rev-vdW-DF2 gives CO2* decomposition into CO* and O* on ruthenium (10-15) precovered with 8.9 CO nm⁻² (supercell area of 1.35 nm²) (remark: the layer rearranges into a higher form than its reference, and a lower one may exist; the search may have missed a lower arrangement of the layer) an O-C bond length in the transition state (breaking bond) of 1.90 Å, a transition-state imaginary-mode wavenumber with immobile slab atoms, sign dropped of 416 cm^-1, a Bader charge on the adsorbate in the transition state (net) of -1.14 e and a zero-point energy correction to the forward activation energy of -0.06 eV.